Simulation summary

With a mean-field microkinetic model on rev-vdW-DF2 (worse than guessing on published processes), we obtain for the NbSi$_2$ film grown by thermal ALD from successive Nb(CH$_3$)$_3$Cl$_2$, SiCl$_4$ and H$_2$ exposures, in that order, on Si-terminated NbSi$_2$(10$\bar{1}$2) (doses: 10 Pa for 2 s then 100 Pa for 10 s then 100 Pa for 10 s, with 5 s purges) (remark: this model missed its lab check; the model has no sink for the precursor's carbon, so any that stays limits growth; some by-products' volatility is assumed; saturation is unsure, as dense layers rebuild the surface; no growth of NbSi2, with solid C favoured; that may be false, as this functional puts deposition too far uphill; not yet steady) a net Nb growth per cycle (100 °C) of 0.0051 atoms/nm² and a net Si growth per cycle (100 °C) of 0.00 atoms/nm².